First-principles data

| compound | symmetry | method | result |
|---|---|---|---|
| Y6Zn23C | Fm-3m | r2SCAN meta-GGA | plasma frequency 3.60 eV; square root of the mean-square Fermi velocity 5.08 ×10⁵ m/s; resistivity–mean free path product (ρλ) 21.4 ×10⁻¹⁶ Ω m² |
| Sc8CoPt2 | C2/m, monoclinic | r2SCAN meta-GGA | plasma frequency 1.72 eV; square root of the mean-square Fermi velocity 1.66 ×10⁵ m/s; resistivity–mean free path product (ρλ) 30.1 ×10⁻¹⁶ Ω m²; lowest Drude plasma frequency 1.49 eV; maximum plasma energy ħω_p 1.84 eV; ρ × λ (best axis) 27.3 ×10⁻¹⁶ Ω m² |
| La4ON3 | Cmmm, orthorhombic | r2SCAN meta-GGA | plasma frequency 3.90 eV; square root of the mean-square Fermi velocity 7.20 ×10⁵ m/s; resistivity–mean free path product (ρλ) 23.4 ×10⁻¹⁶ Ω m²; lowest Drude plasma frequency 3.85 eV; maximum plasma energy ħω_p 3.93 eV; ρ × λ (best axis) 22.8 ×10⁻¹⁶ Ω m² |
| TiTa2Te4 | C2/m, monoclinic | r2SCAN meta-GGA | plasma frequency 1.43 eV; square root of the mean-square Fermi velocity 2.29 ×10⁵ m/s; resistivity–mean free path product (ρλ) 59.5 ×10⁻¹⁶ Ω m²; lowest Drude plasma frequency 1.16 eV; maximum plasma energy ħω_p 1.69 eV; ρ × λ (best axis) 42.2 ×10⁻¹⁶ Ω m² |
| La3Rh9P2 | P-3m1, trigonal | r2SCAN meta-GGA | plasma frequency 2.67 eV; square root of the mean-square Fermi velocity 2.80 ×10⁵ m/s; resistivity–mean free path product (ρλ) 24.0 ×10⁻¹⁶ Ω m²; lowest Drude plasma frequency 2.31 eV; maximum plasma energy ħω_p 2.83 eV; ρ × λ (best axis) 21.9 ×10⁻¹⁶ Ω m² |
| Th7Rh3 | P63mc | r2SCAN meta-GGA | plasma frequency 2.06 eV; square root of the mean-square Fermi velocity 2.03 ×10⁵ m/s; resistivity–mean free path product (ρλ) 25.6 ×10⁻¹⁶ Ω m²; lowest Drude plasma frequency 2.00 eV; maximum plasma energy ħω_p 2.18 eV; ρ × λ (best axis) 22.8 ×10⁻¹⁶ Ω m² |
| Ca2CuIn3 | Cm, monoclinic | r2SCAN meta-GGA | plasma frequency 3.96 eV; square root of the mean-square Fermi velocity 5.97 ×10⁵ m/s; resistivity–mean free path product (ρλ) 20.6 ×10⁻¹⁶ Ω m²; lowest Drude plasma frequency 3.44 eV; maximum plasma energy ħω_p 4.48 eV; ρ × λ (best axis) 16.8 ×10⁻¹⁶ Ω m² |
| Sr4NiRuO8 | Cmmm, orthorhombic | r2SCAN+U | plasma frequency 0.60 eV; square root of the mean-square Fermi velocity 1.56 ×10⁵ m/s; resistivity–mean free path product (ρλ) 267 ×10⁻¹⁶ Ω m²; lowest Drude plasma frequency 0.14 eV; maximum plasma energy ħω_p 0.78 eV; ρ × λ (best axis) 168 ×10⁻¹⁶ Ω m² |
| Ba3Ir2Ga3 | Cmcm, orthorhombic | r2SCAN meta-GGA | plasma frequency 2.37 eV; square root of the mean-square Fermi velocity 3.14 ×10⁵ m/s; resistivity–mean free path product (ρλ) 30.1 ×10⁻¹⁶ Ω m²; lowest Drude plasma frequency 1.47 eV; maximum plasma energy ħω_p 2.90 eV; ρ × λ (best axis) 19.2 ×10⁻¹⁶ Ω m² |
| LaMgAu4Al2 | R-3m, rhombohedral | r2SCAN meta-GGA | plasma frequency 5.32 eV; square root of the mean-square Fermi velocity 7.29 ×10⁵ m/s; resistivity–mean free path product (ρλ) 13.5 ×10⁻¹⁶ Ω m²; lowest Drude plasma frequency 3.99 eV; maximum plasma energy ħω_p 5.87 eV; ρ × λ (best axis) 11.5 ×10⁻¹⁶ Ω m² |
| Zr2IrPd | P21/m, monoclinic | r2SCAN meta-GGA | plasma frequency 3.85 eV; square root of the mean-square Fermi velocity 3.88 ×10⁵ m/s; resistivity–mean free path product (ρλ) 13.9 ×10⁻¹⁶ Ω m²; lowest Drude plasma frequency 3.31 eV; maximum plasma energy ħω_p 4.36 eV; ρ × λ (best axis) 11.5 ×10⁻¹⁶ Ω m² |
| LuCuAs2 | P4/nmm, tetragonal | r2SCAN meta-GGA | plasma frequency 5.47 eV; square root of the mean-square Fermi velocity 10.7 ×10⁵ m/s; resistivity–mean free path product (ρλ) 19.7 ×10⁻¹⁶ Ω m²; lowest Drude plasma frequency 1.36 eV; maximum plasma energy ħω_p 6.63 eV; ρ × λ (best axis) 13.6 ×10⁻¹⁶ Ω m² |
| Sn6PTe3S2 | C2/m, monoclinic | r2SCAN+rVV10 | plasma frequency 3.73 eV; square root of the mean-square Fermi velocity 7.05 ×10⁵ m/s; resistivity–mean free path product (ρλ) 26.5 ×10⁻¹⁶ Ω m²; lowest Drude plasma frequency 3.55 eV; maximum plasma energy ħω_p 3.95 eV; ρ × λ (best axis) 24.0 ×10⁻¹⁶ Ω m² |
| Sr4Cu3Ga | Pmm2, orthorhombic | r2SCAN meta-GGA | plasma frequency 3.45 eV; square root of the mean-square Fermi velocity 4.20 ×10⁵ m/s; resistivity–mean free path product (ρλ) 19.3 ×10⁻¹⁶ Ω m²; lowest Drude plasma frequency 1.96 eV; maximum plasma energy ħω_p 4.24 eV; ρ × λ (best axis) 13.3 ×10⁻¹⁶ Ω m² |
| TiCo2Al3 | P4/mmm, tetragonal | r2SCAN meta-GGA | plasma frequency 3.31 eV; square root of the mean-square Fermi velocity 3.49 ×10⁵ m/s; resistivity–mean free path product (ρλ) 16.7 ×10⁻¹⁶ Ω m²; lowest Drude plasma frequency 2.81 eV; maximum plasma energy ħω_p 3.54 eV; ρ × λ (best axis) 14.5 ×10⁻¹⁶ Ω m² |
| CaMgZnGa | F-43m, cubic | r2SCAN meta-GGA | plasma frequency 6.25 eV; square root of the mean-square Fermi velocity 11.1 ×10⁵ m/s; resistivity–mean free path product (ρλ) 13.9 ×10⁻¹⁶ Ω m² |
| WCr2Al | Fm-3m | r2SCAN meta-GGA | plasma frequency 1.70 eV; square root of the mean-square Fermi velocity 4.25 ×10⁵ m/s; resistivity–mean free path product (ρλ) 76.0 ×10⁻¹⁶ Ω m²; spin polarisation of the current -100 % |
| Y2Pt4AlSi3 | P-4m2 | r2SCAN meta-GGA | plasma frequency 4.75 eV; square root of the mean-square Fermi velocity 5.58 ×10⁵ m/s; resistivity–mean free path product (ρλ) 12.7 ×10⁻¹⁶ Ω m²; lowest Drude plasma frequency 3.46 eV; maximum plasma energy ħω_p 5.28 eV; ρ × λ (best axis) 10.3 ×10⁻¹⁶ Ω m² |
| Ni9InSi2 | P4/mmm, tetragonal | r2SCAN meta-GGA | plasma frequency 2.38 eV; square root of the mean-square Fermi velocity 1.89 ×10⁵ m/s; resistivity–mean free path product (ρλ) 20.4 ×10⁻¹⁶ Ω m²; lowest Drude plasma frequency 1.89 eV; maximum plasma energy ħω_p 2.59 eV; ρ × λ (best axis) 17.3 ×10⁻¹⁶ Ω m² |
| Y2Au6Al | P-3m1 | r2SCAN meta-GGA | plasma frequency 4.95 eV; square root of the mean-square Fermi velocity 7.07 ×10⁵ m/s; resistivity–mean free path product (ρλ) 15.3 ×10⁻¹⁶ Ω m²; lowest Drude plasma frequency 4.84 eV; maximum plasma energy ħω_p 5.18 eV; ρ × λ (best axis) 14.0 ×10⁻¹⁶ Ω m² |
| ScNi2Sb2 | P4/nmm, tetragonal | r2SCAN meta-GGA | plasma frequency 3.18 eV; square root of the mean-square Fermi velocity 3.78 ×10⁵ m/s; resistivity–mean free path product (ρλ) 20.2 ×10⁻¹⁶ Ω m²; lowest Drude plasma frequency 2.97 eV; maximum plasma energy ħω_p 3.29 eV; ρ × λ (best axis) 17.7 ×10⁻¹⁶ Ω m² |
| Cu8Zn2Al | C2/m, monoclinic | r2SCAN meta-GGA | plasma frequency 8.15 eV; square root of the mean-square Fermi velocity 10.8 ×10⁵ m/s; resistivity–mean free path product (ρλ) 8.27 ×10⁻¹⁶ Ω m²; lowest Drude plasma frequency 7.73 eV; maximum plasma energy ħω_p 8.39 eV; ρ × λ (best axis) 7.83 ×10⁻¹⁶ Ω m² |
| Mg4Rh5Ir | P4/mmm, tetragonal | r2SCAN meta-GGA | plasma frequency 4.67 eV; square root of the mean-square Fermi velocity 4.55 ×10⁵ m/s; resistivity–mean free path product (ρλ) 11.7 ×10⁻¹⁶ Ω m²; lowest Drude plasma frequency 1.45 eV; maximum plasma energy ħω_p 5.63 eV; ρ × λ (best axis) 8.08 ×10⁻¹⁶ Ω m² |
| Y3Mn2N6 | I4/mmm | r2SCAN meta-GGA | plasma frequency 3.26 eV; square root of the mean-square Fermi velocity 4.42 ×10⁵ m/s; resistivity–mean free path product (ρλ) 21.9 ×10⁻¹⁶ Ω m²; lowest Drude plasma frequency 0.25 eV; maximum plasma energy ħω_p 3.99 eV; ρ × λ (best axis) 14.6 ×10⁻¹⁶ Ω m² |